Within r2SCAN+rVV10, Cs4PtP2 (R-3m) is found to have a volume of 41.0 Å3/atom.